r2SCAN+rVV10 shifted to the HSE06 gap gives C14H14Cl2N4O4 (P2_1/c) a static refractive index n(0) of 1.78, a high-frequency relative permittivity of 3.18, a refractive index n (λ = 589 nm) of 1.84, a double refraction at long wavelengths of 0.322, an optical anisotropy Δn (589 nm) of 0.356 and an Abbe value of 17.
r2SCAN+rVV10 shifted to the HSE06 gap predicts that C10H18FNO3 (P2_1) has a static refractive index n(0) of 1.56, a high-frequency relative permittivity of 2.44, a refractive index n (λ = 589 nm) of 1.57, a double refraction at long wavelengths of 0.069, an optical anisotropy Δn (589 nm) of 0.075 and an Abbe value of 65.
r2SCAN+U shifted to the HSE06 gap gives Rb2NaCrF6 (Fm-3m) a static refractive index n(0) of 1.48, a high-frequency relative permittivity of 2.18, a refractive index n (λ = 589 nm) of 1.48, an Abbe value of 87, a direct absorption onset at α = 1 μm⁻¹ of 8.43 eV and a theoretical blueshift of the absorption onset from the bandgap of 2.59 eV.
r2SCAN+rVV10 shifted to the HSE06 gap gives Tl3PmY2S6 (C2/m) a static refractive index n(0) of 2.58, a high-frequency relative permittivity of 6.65, a refractive index n (λ = 589 nm) of 2.76, a double refraction at long wavelengths of 0.070, an optical anisotropy Δn (589 nm) of 0.090 and a direct absorption onset at α = 1 μm⁻¹ of 3.14 eV.
r2SCAN+rVV10 shifted to the HSE06 gap gives Na3PmDy2Te6 (C2/m) a static refractive index n(0) of 2.63, a high-frequency relative permittivity of 6.91, a refractive index n (λ = 589 nm) of 2.98, a double refraction at long wavelengths of 0.177, an optical anisotropy Δn (589 nm) of 0.325 and a direct absorption onset at α = 1 μm⁻¹ of 2.81 eV.
r2SCAN shifted to the HSE06 gap gives Cu4TiTe4 (I-42m) a static refractive index n(0) of 3.33, a high-frequency relative permittivity of 11.1, a refractive index n (λ = 589 nm) of 5.07, a double refraction at long wavelengths of 0.046, an optical anisotropy Δn (589 nm) of 0.353 and a direct absorption onset at α = 1 μm⁻¹ of 1.91 eV.
r2SCAN+rVV10 shifted to the HSE06 gap predicts that K6Po2O (P-3m1) has a static refractive index n(0) of 2.04, a high-frequency relative permittivity of 4.17, a refractive index n (λ = 589 nm) of 2.29, a double refraction at long wavelengths of 0.021, an optical anisotropy Δn (589 nm) of 0.043 and a direct absorption onset at α = 1 μm⁻¹ of 2.15 eV.
r2SCAN+U shifted to the HSE06 gap predicts that MgMn4O8 (P-1) has a static refractive index n(0) of 2.20, a high-frequency relative permittivity of 4.83, a refractive index n (λ = 589 nm) of 2.31, a double refraction at long wavelengths of 0.423, an optical anisotropy Δn (589 nm) of 0.504 and a direct absorption onset at α = 1 μm⁻¹ of 2.80 eV.
r2SCAN shifted to the HSE06 gap gives MgNH (P6/m) a static refractive index n(0) of 1.71, a high-frequency relative permittivity of 2.93, a refractive index n (λ = 589 nm) of 1.75, a double refraction at long wavelengths of 0.013, an optical anisotropy Δn (589 nm) of 0.026 and an Abbe value of 24.
r2SCAN+U+rVV10 shifted to the HSE06 gap predicts that MnAl2Br2Cl6 (C2/m) has a static refractive index n(0) of 1.71, a high-frequency relative permittivity of 2.92, a refractive index n (λ = 589 nm) of 1.73, a double refraction at long wavelengths of 0.071, an optical anisotropy Δn (589 nm) of 0.078 and an Abbe value of 43.
r2SCAN+rVV10 shifted to the HSE06 gap gives Y2HgI6 (P-31m) a static refractive index n(0) of 2.04, a high-frequency relative permittivity of 4.16, a refractive index n (λ = 589 nm) of 2.16, a double refraction at long wavelengths of 0.004, an optical anisotropy Δn (589 nm) of 0.017 and a direct absorption onset at α = 1 μm⁻¹ of 2.95 eV.
r2SCAN+rVV10 shifted to the HSE06 gap gives ordered Rb0.5Na0.5At (R-3m) a static refractive index n(0) of 1.88, a high-frequency relative permittivity of 3.54, a refractive index n (λ = 589 nm) of 1.95, a double refraction at long wavelengths of 0.008, an optical anisotropy Δn (589 nm) of 0.009 and an Abbe value of 18.
r2SCAN shifted to the HSE06 gap gives LaNb3O9 (P2_1/m) a static refractive index n(0) of 2.25, a high-frequency relative permittivity of 5.08, a refractive index n (λ = 589 nm) of 2.34, a double refraction at long wavelengths of 0.129, an optical anisotropy Δn (589 nm) of 0.157 and an Abbe value of 20.
r2SCAN shifted to the HSE06 gap gives Ca2CmSbO6 (Pc) a static refractive index n(0) of 1.91, a high-frequency relative permittivity of 3.64, a refractive index n (λ = 589 nm) of 1.94, a double refraction at long wavelengths of 0.029, an optical anisotropy Δn (589 nm) of 0.031 and an Abbe value of 48.
r2SCAN shifted to the HSE06 gap predicts that AgMgF4 (P2_1/c) has a static refractive index n(0) of 1.64, a high-frequency relative permittivity of 2.69, a refractive index n (λ = 589 nm) of 1.71, a double refraction at long wavelengths of 0.095, an optical anisotropy Δn (589 nm) of 0.114 and an Abbe value of 8.0.
r2SCAN+rVV10 shifted to the HSE06 gap predicts that ZnHSe (C2/m) has a static refractive index n(0) of 2.16, a high-frequency relative permittivity of 4.69, a refractive index n (λ = 589 nm) of 2.27, a double refraction at long wavelengths of 0.159, an optical anisotropy Δn (589 nm) of 0.202 and an Abbe value of 15.
r2SCAN+rVV10 shifted to the HSE06 gap gives Li3TeI (P2_1/m) a static refractive index n(0) of 1.99, a high-frequency relative permittivity of 3.96, a refractive index n (λ = 589 nm) of 2.07, a double refraction at long wavelengths of 0.018, an optical anisotropy Δn (589 nm) of 0.024 and an Abbe value of 19.
r2SCAN+U+rVV10 shifted to the HSE06 gap predicts that Tl3Co2F7 (C2) has a static refractive index n(0) of 1.88, a high-frequency relative permittivity of 3.55, a refractive index n (λ = 589 nm) of 1.93, a double refraction at long wavelengths of 0.048, an optical anisotropy Δn (589 nm) of 0.056 and an Abbe value of 28.
r2SCAN+rVV10 shifted to the HSE06 gap predicts that C2HAg2ClN2S2 (P2_1/c) has a static refractive index n(0) of 2.10, a high-frequency relative permittivity of 4.40, a refractive index n (λ = 589 nm) of 2.19, a double refraction at long wavelengths of 0.259, an optical anisotropy Δn (589 nm) of 0.299 and an Abbe value of 14.
r2SCAN+U shifted to the HSE06 gap predicts that Ba2LaMoO6 (C2/m) has a static refractive index n(0) of 2.19, a high-frequency relative permittivity of 4.78, a refractive index n (λ = 589 nm) of 2.27, a double refraction at long wavelengths of 0.063, an optical anisotropy Δn (589 nm) of 0.077 and a direct absorption onset at α = 1 μm⁻¹ of 3.11 eV.
r2SCAN+rVV10 shifted to the HSE06 gap gives CdGe3Br8 (R-3m) a static refractive index n(0) of 2.32, a high-frequency relative permittivity of 5.37, a refractive index n (λ = 589 nm) of 2.45, a double refraction at long wavelengths of 0.078, an optical anisotropy Δn (589 nm) of 0.094 and an Abbe value of 13.
r2SCAN shifted to the HSE06 gap predicts that K3Ca2SbO6 (C2/m) has a static refractive index n(0) of 1.75, a high-frequency relative permittivity of 3.08, a refractive index n (λ = 589 nm) of 1.78, a double refraction at long wavelengths of 0.031, an optical anisotropy Δn (589 nm) of 0.034 and an Abbe value of 41.
r2SCAN+rVV10 shifted to the HSE06 gap predicts that HgIn4I2Br2 (C2/m) has a static refractive index n(0) of 3.29, a high-frequency relative permittivity of 10.8, a refractive index n (λ = 589 nm) of 3.29, a double refraction at long wavelengths of 0.758, an optical anisotropy Δn (589 nm) of 0.658 and a direct absorption onset at α = 1 μm⁻¹ of 1.01 eV.
r2SCAN shifted to the HSE06 gap predicts that LaNpO2Cl2 (P4mm) has a static refractive index n(0) of 2.03, a high-frequency relative permittivity of 4.13, a refractive index n (λ = 589 nm) of 2.08, a double refraction at long wavelengths of 0.067, an optical anisotropy Δn (589 nm) of 0.082 and an Abbe value of 23.